Calculated properties

## monoclinic Sc-Fe-Ga compound Sc3Fe8Ga [Cm, No. 8]
DFT-PBEsol results
remark: doubtful: it relaxed to a cell whose proportions differ from the given one's by over 8%
density of states within about 0.4 eV of the Fermi level: 0.857 states/eV per atom
spin polarisation near the Fermi level: -4.26 %
largest spin moment on one atom: 1.741 μB